Computed values

- Ti(CH3)Cl3* → Ti(CH3)Cl2* + Cl* on Si-terminated C54-TiSi2(111) with preadsorbed N(CH3)2 at 3.7 nm⁻², 1.36 nm² cell: optB88-vdW//rev-vdW-DF2 (remark: the same calculation in rev-vdW-DF2 missed its lab check on clean surfaces' barriers; the barrier may be far too high, as the path may not begin at the reactant's lowest pose; the saddle has no imaginary mode on a rigid slab; the surface itself rearranges; the layer rearranges into a higher form than its reference, and a lower one may exist; it binds differently on the clean surface) difference in gas-referenced transition-state energy between the covered and clean surfaces (covered − clean) 0.96 eV
- bond cleavage in HCOOH* to yield CHOH* and O* on Ir(211) with an acetylacetonate adlayer of 1.6 ligands nm⁻², 1.82 nm² cell, acac: acetylacetonate: RPBE//rev-vdW-DF2 (remark: the layer has a lower arrangement that the search missed; counts from the reactant's rearranged layer; the top may be too high, as its layer is in a higher form than the reactant's; the search may have missed a lower arrangement of the layer; the clean surface's cell may differ in width) difference in gas-referenced transition-state energy between the covered and clean surfaces (covered − clean) 0.15 eV
- HCOOH* → COOH* + H* on Ru(0001) precovered with 1.3 dmpd nm⁻², 1.59 nm² cell, dmpd: 2,4-dimethylpentadienyl: rev-vdW-DF2 (remark: this method missed its lab check on clean surfaces' barriers; the saddle has no imaginary mode on a rigid slab; the clean surface's cell may differ in width) difference in gas-referenced transition-state energy between the covered and clean surfaces (covered − clean) 0.09 eV
- SiH2Cl2* → SiH2Cl* + Cl* on Si-terminated PtSi(011) (b < a < c) with 15.8 Si nm⁻² preadsorbed, 1.58 nm² cell: r2SCAN+rVV10//rev-vdW-DF2 (remark: the same calculation in rev-vdW-DF2 missed its lab check on clean surfaces' barriers; the search may have missed a lower arrangement of the layer; it binds differently on the clean surface) difference in gas-referenced transition-state energy between the covered and clean surfaces (covered − clean) 0.16 eV
- NH3(ads) → NH2(ads) + H(ads) on Mo(321) at a C6H6 precoverage of 1.2 nm⁻², 1.67 nm² cell: rev-vdW-DF2 (remark: this method missed its lab check on clean surfaces' barriers; the clean surface's cell may differ in width) difference in gas-referenced transition-state energy between the covered and clean surfaces (covered − clean) 0.06 eV
- reaction SiH3Cl* → SiH2Cl* + H* on Si-terminated CoSi2(111) precovered with 2.7 Me-amd per nm², 1.49 nm² cell, Me-amd: N,N'-dimethylacetamidinate: RPBE//rev-vdW-DF2 (remark: the layer has a lower arrangement that the search missed; the clean surface's cell may differ in width; DFT didn't follow the whole path; the clean surface's value is doubtful; it binds differently on the clean surface) difference in gas-referenced transition-state energy between the covered and clean surfaces (covered − clean) 0.10 eV
- Ni(CO)4* → Ni(CO)3* + CO* on NiSi2(111) with Si termination and a CO precoverage of 5.2 per nm², 1.15 nm² cell: RPBE//rev-vdW-DF2 (remark: the surface itself rearranges) difference in gas-referenced transition-state energy between the covered and clean surfaces (covered − clean) 0.50 eV
- elementary step MoI4* → MoI3* + I* on Mo3Si(110) (Si termination) with CH3 pre-adsorbed at 7.4 per nm², 1.35 nm² cell: r2SCAN+rVV10//rev-vdW-DF2 (remark: the same calculation in rev-vdW-DF2 missed its lab check on clean surfaces' barriers; the layer has a lower arrangement that the search missed; the layer rearranges into a higher form than its reference, and a lower one may exist; only an estimate, as no saddle converged; it binds differently on the clean surface) difference in gas-referenced transition-state energy between the covered and clean surfaces (covered − clean) 3.24 eV
- the reaction Al(CH3)* → Al* + CH3* on Al-terminated Al3Ta(110) precovered with 9.3 C per nm², 1.4 nm² cell: rev-vdW-DF2 (remark: this method missed its lab check on clean surfaces' barriers; the layer has a lower arrangement that the search missed; the surface itself rearranges; counts from the reactant's rearranged layer; the top may be too high, as its layer is in a higher form than the reactant's; the search may have missed a lower arrangement of the layer; may include a further rebuilding of the surface; it binds differently on the clean surface) difference in gas-referenced transition-state energy between the covered and clean surfaces (covered − clean) -1.34 eV
- reaction Al(CH3)3* → Al(CH3)2* + CH3* on the Al/Sc termination of Al3Sc(111) precovered by CH3 at 8.6 per nm², 1.16 nm² cell: RPBE//rev-vdW-DF2 (remark: the barrier may be too high, as the path starts above the reactants' lowest state; it binds differently on the clean surface) difference in gas-referenced transition-state energy between the covered and clean surfaces (covered − clean) 2.92 eV
- decomposition of SiH3Cl* to SiH2Cl* + H* on Ru/Si-terminated RuSi(110) in the CsCl structure type, preloaded with 14.4 Si/nm², 0.97 nm² cell: RPBE//rev-vdW-DF2 (remark: it binds differently on the clean surface) difference in gas-referenced transition-state energy between the covered and clean surfaces (covered − clean) 1.62 eV
- dissociation of adsorbed HCl into adsorbed Cl and H on Si-terminated NbSi2(10-12) precovered with 5.2 Cl per nm², 1.53 nm² cell: rev-vdW-DF2 (remark: this method missed its lab check on clean surfaces' barriers; the clean surface's value is doubtful) difference in gas-referenced transition-state energy between the covered and clean surfaces (covered − clean) 0.15 eV
- O loss from MoOCl4* to give MoCl4* and O* on the Si-terminated (112) facet of tetragonal-phase MoSi2 already carrying 7.3 H adatoms per nm², 1.24 nm² cell: r2SCAN+rVV10//rev-vdW-DF2 (remark: the same calculation in rev-vdW-DF2 missed its lab check on clean surfaces' barriers; the barrier may be too high, as the path starts above the reactants' lowest state; the surface itself rearranges; the layer rearranges into a higher form than its reference, and a lower one may exist; the clean surface's value is doubtful) difference in gas-referenced transition-state energy between the covered and clean surfaces (covered − clean) 1.59 eV
- reaction H2* → 2 H* on Al-terminated Al3Ti(110) precovered with 17.1 Al per nm², 1.4 nm² cell: rev-vdW-DF2 (remark: this method missed its lab check on clean surfaces' barriers; DFT didn't follow the whole path; the clean surface's value is doubtful; it binds differently on the clean surface) difference in gas-referenced transition-state energy between the covered and clean surfaces (covered − clean) 0.55 eV
- reaction Rh(acac)(cod)* + O* → Rh(CH3C(O)CHC(CH2)O)(cod)* + OH* on Rh(211) precovered with 7.9 O per nm², 1.78 nm² cell, acac: acetylacetonate, cod: 1,5-cyclooctadiene: RPBE//rev-vdW-DF2 (remark: the barrier may be too high, as the path starts above the reactants' lowest state; the layer rearranges into a higher form than its reference, and a lower one may exist; the clean surface was searched harder than the layer; it binds differently on the clean surface; the clean surface's cell may differ in width) difference in gas-referenced transition-state energy between the covered and clean surfaces (covered − clean) 2.82 eV
- the reaction H2* → 2 H* on Si-terminated IrSi(011) (axes b < a < c) precovered with 15.3 Si per nm², 1.57 nm² cell: rev-vdW-DF2 (remark: this method missed its lab check on clean surfaces' barriers; the layer is metastable; the clean surface was searched harder than the layer; the clean surface's value is doubtful) difference in gas-referenced transition-state energy between the covered and clean surfaces (covered − clean) 0.18 eV
- reaction Ni(iPr-amd)2* → Ni(CH3CH(CH2)NC(CH3)NCH(CH3)CH3)(iPr-amd)* + H* on Al/Ni-terminated NiAl(110) precovered with 21.9 Ni per nm², 1.64 nm² cell, iPr-amd: N,N'-diisopropylacetamidinate: optB88-vdW//rev-vdW-DF2 (remark: the same calculation in rev-vdW-DF2 missed its lab check on clean surfaces' barriers; the barrier may be far too high, as the path may not begin at the reactant's lowest pose; the surface itself rearranges; the program warned about an electronic state; the clean surface was searched harder than the layer; it binds differently on the clean surface) difference in gas-referenced transition-state energy between the covered and clean surfaces (covered − clean) -2.27 eV
- Al(CH3)2Cl(ads) → Al(CH3)Cl(ads) + CH3(ads) on IrAl(110) (Al/Ir termination, Al precoverage 3.9 nm⁻²), 1.02 nm² cell: RPBE//rev-vdW-DF2 (remark: the saddle is mainly another motion than the bond's breaking; the clean surface's value is doubtful; further bonds break past the saddle) difference in gas-referenced transition-state energy between the covered and clean surfaces (covered − clean) 0.16 eV
- reaction Si2H6* → 2 SiH3* on Co/Si-terminated CoSi(100) precovered with 13.7 Si per nm², 1.17 nm² cell: rev-vdW-DF2 (remark: this method missed its lab check on clean surfaces' barriers; it binds differently on the clean surface) difference in gas-referenced transition-state energy between the covered and clean surfaces (covered − clean) 2.29 eV
- reaction SiHCl3* → SiHCl2* + Cl* on Si-terminated MnP-type RhSi(011) (axes b < a < c) precovered with 3.8 CH2CHCH2 per nm², 1.58 nm² cell: r2SCAN+rVV10//rev-vdW-DF2 (remark: the same calculation in rev-vdW-DF2 missed its lab check on clean surfaces' barriers; the layer has a lower arrangement that the search missed; the layer rearranges into a higher form than its reference, and a lower one may exist; the clean surface's value is doubtful; the saddle is mainly another motion than the bond's breaking; it binds differently on the clean surface; further bonds break past the saddle) difference in gas-referenced transition-state energy between the covered and clean surfaces (covered − clean) 0.43 eV
- transfer of one hydrogen atom from SiH3Cl* to the surface, leaving SiH2Cl*, on NiSi(111) (Ni/Si-terminated, 2.6 preadsorbed PF3/nm²), 1.16 nm² cell: optB88-vdW//rev-vdW-DF2 (remark: the same calculation in rev-vdW-DF2 missed its lab check on clean surfaces' barriers; the clean surface's value is doubtful) difference in gas-referenced transition-state energy between the covered and clean surfaces (covered − clean) 0.28 eV
- reaction NiCp(NO)* → Ni(NO)* + (Cp)* on Ni-terminated δ-Ni2Si(100) (axes b < a < c) precovered with 13.4 Si per nm², 1.05 nm² cell: RPBE//rev-vdW-DF2 (remark: the barrier may be too high, as the path starts above the reactants' lowest state; the surface itself rearranges; the clean surface was searched harder than the layer; DFT didn't follow the whole path; it binds differently on the clean surface) difference in gas-referenced transition-state energy between the covered and clean surfaces (covered − clean) 0.42 eV
- reaction Al(CH3)2Cl* → Al(CH3)Cl* + CH3* on Al-terminated RuAl(100) precovered with 1.9 chd per nm², 1.61 nm² cell, chd: 1,3-cyclohexadiene: optB88-vdW//rev-vdW-DF2 (remark: the same calculation in rev-vdW-DF2 missed its lab check on clean surfaces' barriers; the clean surface's cell may differ in width) difference in gas-referenced transition-state energy between the covered and clean surfaces (covered − clean) 0.03 eV
- reaction Cu(hfac)(cod)* → Cu(CF3C(O)CC(CF3)O)(cod)* + H* on Al-terminated θ-CuAl2(001) precovered with 15.9 Al per nm², 1.83 nm² cell, cod: 1,5-cyclooctadiene, hfac: hexafluoroacetylacetonate: rev-vdW-DF2 (remark: this method missed its lab check on clean surfaces' barriers; the surface itself rearranges; the clean surface was searched harder than the layer; it binds differently on the clean surface) difference in gas-referenced transition-state energy between the covered and clean surfaces (covered − clean) 0.61 eV
- the reaction Ta(CH3)3Cl2* + H* → Ta(CH3)3Cl* + HCl* on Si-terminated TaSi2(10-12) precovered with 13.8 H per nm², 1.53 nm² cell: rev-vdW-DF2 (remark: this method missed its lab check on clean surfaces' barriers; the layer rearranges into a higher form than its reference, and a lower one may exist; it binds differently on the clean surface) difference in gas-referenced transition-state energy between the covered and clean surfaces (covered − clean) 1.67 eV